[ωB97M-V//r2SCAN+rVV10] CdF2(111), reaction Cd* + F* + C2H6(g) → Cd(C2H5)* + HF(g) at a top Cd atom (originally bonded to 7 F), periodic surface cell, 1.50 nm² in area (remark: not checked against measurements; a state may be metastable): ligand uptake energy (negative = exothermic) = 2.21 eV
[ωB97M-V//r2SCAN+rVV10] 5-fold site on the ScF3(100) surface, reaction Sc(CF3COO)* + F* + CF3COOH(g) → Sc(CF3COO)2* + HF(g) at a top Sc atom (originally bonded to 5 F), periodic surface cell, 1.62 nm² in area (remark: not checked against measurements; a state may be metastable; includes a rearrangement of the surface): ligand uptake energy (negative = exothermic) = -0.20 eV
[RPBE//r2SCAN+rVV10] bare (100) facet of CoO, reaction CoCl2(NH3)* + NH3(g) → CoCl2(NH3)2* at a top Co atom (originally bonded to 5 O), periodic surface cell, 1.42 nm² in area (remark: not checked against measurements): ligand uptake energy (negative = exothermic) = -0.10 eV
[r2SCAN+rVV10] surface-fluorinated rutile-type SnO2(110) with an areal F density of 9.3 nm⁻², reaction Sn(CH3)2* + F* + Al(CH3)3(g) → Sn(CH3)3* + AlF(CH3)2(g) at a top Sn atom (originally bonded to 5 O and 1 F), periodic surface cell, 1.29 nm² in area (remark: not checked against measurements; a state may be metastable; sensitive to the slab's thickness): ligand uptake energy (negative = exothermic) = -0.61 eV
[r2SCAN+rVV10] bare (100) facet of CaO, reaction Ca* + Htfac(g) → Ca(tfac)* + H* (on O) (tfac = trifluoroacetylacetonate) at a top Ca atom (originally bonded to 5 O), periodic surface cell, 1.37 nm² in area (remark: not checked against measurements): ligand uptake energy (negative = exothermic) = -2.65 eV
[r2SCAN+rVV10] fluorinated m-ZrO2(-111) with 18.0 F/nm², reaction Zr* + F* + CH3COOH(g) → Zr(CH3COO)* + HF(g) at a top Zr atom (originally bonded to 6 F; already out on the surface, 6.4 Å from its lattice site), 1.33 nm² supercell with the surface rebuilt (remark: not checked against measurements; the surface has many rebuilt forms, and lower ones may exist; the surface is metastable, as it has a lower form): ligand uptake energy (negative = exothermic) = -0.55 eV
[RPBE//r2SCAN+rVV10] GaF3(01-12) at its sixfold site, reaction Ga(NMe2)* + F* + HNMe2(g) → Ga(NMe2)2* + HF(g) at a top Ga atom (originally bonded to 6 F), 2.01 nm² cell (remark: not checked against measurements; a state may be metastable): ligand uptake energy (negative = exothermic) = 1.14 eV
[RPBE//r2SCAN+rVV10] 5-fold site on the FeF3(01-12) surface, reaction Fe* + F* + SiBr4(g) → FeBr* + SiFBr3(g) at a top Fe atom (originally bonded to 5 F), periodic surface cell, 1.33 nm² in area (remark: not checked against measurements; a state may be metastable): ligand uptake energy (negative = exothermic) = -0.39 eV
[RPBE//r2SCAN+rVV10] MnCl2(10-14), reaction Mn* + Cl* + H2(g) → MnH* + HCl(g) at a top Mn atom (originally bonded to 5 Cl), 1.58 nm² cell (remark: not checked against measurements): ligand uptake energy (negative = exothermic) = 1.55 eV
[r2SCAN+rVV10] ZrF4(100) in the β phase, reaction Zr(OH)* + F* + H2O(g) → Zr(OH)2* + HF(g) at a top Zr atom (originally bonded to 6 F), periodic surface cell, 1.54 nm² in area (remark: not checked against measurements): ligand uptake energy (negative = exothermic) = 0.32 eV
[rev-vdW-DF2//r2SCAN+rVV10] surface-fluorinated α-Al2O3(0001), 10.2 F nm⁻², reaction Al(NH2)* + F* + NH3(g) → Al(NH2)2* + HF(g) at a top Al atom (originally bonded to 3 F and 3 O), 1.37 nm² supercell with the surface rebuilt (remark: not checked against measurements; the surface has many rebuilt forms, and lower ones may exist): ligand uptake energy (negative = exothermic) = 0.17 eV
[HSE06-D3(BJ)//r2SCAN+rVV10] PbF2(111) in the β phase, reaction Pb* + F* + SiH4(g) → PbH* + SiH3F(g) at a top Pb atom (originally bonded to 7 F), periodic surface cell, 1.35 nm² in area (remark: not checked against measurements; may include a rearrangement of the surface): ligand uptake energy (negative = exothermic) = 0.80 eV
[RPBE//r2SCAN+rVV10] chlorinated m-HfO2(-111) with 9.2 Cl/nm², reaction Hf(acnac)2* + Cl* + Hacnac(g) → Hf(acnac)3* + HCl(g) (acnac = 4-iminopent-2-en-2-olate) at a top Hf atom (originally bonded to 4 O and 3 Cl), periodic surface cell, 1.31 nm² in area (remark: not checked against measurements; includes the strain of a crowded layer; may include a rearrangement of the surface): ligand uptake energy (negative = exothermic) = 1.11 eV
[rev-vdW-DF2//r2SCAN+rVV10] LaCl3(10-10), reaction La* + PF3(g) → La(PF3)* at a top La atom (originally bonded to 8 Cl), periodic surface cell, 1.96 nm² in area (remark: not checked against measurements): ligand uptake energy (negative = exothermic) = -0.40 eV
[ωB97M-V//r2SCAN+rVV10] NiCl2(10-14) with a single NiCl2 unit added, reaction Ni* + Cl* + H(Me2amd)(g) → Ni(Me2amd)* + HCl(g) (Me2amd = N,N'-dimethylacetamidinate) at the added Ni atom (originally bonded to 4 Cl), periodic surface cell, 1.44 nm² in area (remark: not checked against measurements): ligand uptake energy (negative = exothermic) = -0.76 eV
[r2SCAN+rVV10] bare (01-12) facet of Cr2O3, reaction Cr(CH3COO)* + CH3COOH(g) → Cr(CH3COO)2* + H* (on O) at a top Cr atom (originally bonded to 5 O), periodic surface cell, 1.32 nm² in area (remark: not checked against measurements; a state may be metastable): ligand uptake energy (negative = exothermic) = -2.25 eV